{"compound": "unsupported (100) slab of rutile TiO2 (space group P42/mnm) containing 6 cation layers", "system": "(2×2) surface cell of 54 Å², 1 H2O adsorbed per side", "method": "r2SCAN on r2SCAN+rVV10 geometries", "remark": "not checked against measurements; these methods wrongly put other TiO2 phases below rutile", "formation energy from bulk rutile (P42/mnm) and free H2O molecules at 0 K [meV per cation]": 162.7}